DFT results

When interfacial Al in the Ir(111)/Ta-TaN(0001) coincidence interface (Ta-terminated TaN, WC structure type) (minimum-energy site, areal solute density 1/1.02 nm⁻², commensurate 16:13 surface cells, θ = 13.9°, ε(TaN) = 2.7%, 2.7%) is calculated with DFT (r2SCAN) (remark: an idealized interface, with no sites tried inside the TaN), the shortest Al–Ir interatomic distance involving the solute is 2.66 Å, the net atomic charge of the Al solute (Bader) is 2.27 e and the atomic volume of the Al solute (Voronoi) is 14.5 Å^3.